Computed values

* (111) fcc lanthanum surface, La-terminated, with La beneath: r²SCAN surface formation energy 0.73 J m-2
* (101) delta-germanium disulfide surface [I41/acd, no. 142], S-terminated, with S and Ge beneath, from the bulk band edges: HSE06 electron affinity χ 3.72 eV
* Dy3CuGeSe7 [P63], F on Se's site, site 6c at 0.11 0.26 0.45, in the growth that favours it most: r2SCAN with HSE06 band edges midgap formation energy 1.67 eV
* SmAgSi [P-62m], (0001) surface, ending in Ag3Si2 over Sm3Si: r²SCAN vacuum work function 4.76 eV
* pyrochlore Lu2V2O7 [Fd-3m]: r2SCAN+U magnetic moment 0.18 Bohr magnetons per atom [expt.: saturation moment per atom = 0.169 μB (pyrochlore, 4.2 K)]
* CaPdBN [P4/nmm], Ca migration by the interstitial mechanism, path: the easiest: r2SCAN on a learned potential's paths migration barrier 1.01 eV
* antiperovskite Sr3GeO [Pnma, no. 62], neutral V_O defect, O-rich growth conditions: r2SCAN+rVV10 E_f 7.09 eV
* BaSb2Se4 [P21/c, no. 14], V_Se defect, 4e Wyckoff site, (x, y, z) = (0.23, 0.16, 0.57): HSE06 (remark: further charges may be stable) transition level ε(2+/0) measured from the VBM 0.70 eV, transition level ε(2+/0) measured down from the CBM 0.95 eV
* corundum alumina, Zr interstitial migration, +2 charge state: RPA+ on HSE06's orbitals (remark: r2SCAN's value in the smaller cell, where this and the later corrections are taken, differs from the larger cell's by 0.22 eV; this method missed its lab check) migration energy along the [0 0 1] direction 2.93 eV
* SnBrCl [Pnma], (001) surface, ending in Br over Sn, from the bulk band edges: r2SCAN+rVV10 electron affinity χ 3.84 eV
* perovskite YGaO3 [Pnma], Ga on Y's site: r2SCAN with HSE06 band edges (remark: further charges may be stable) free-to-bound emission linewidth at 300 K (hole capture in charge state -2) 0.72 eV
* Sc6Ru5Si [Cmmm], (100) surface, ending in Sc6Ru5Si over Sc6Ru5Si: r²SCAN surface formation energy 1.92 J m-2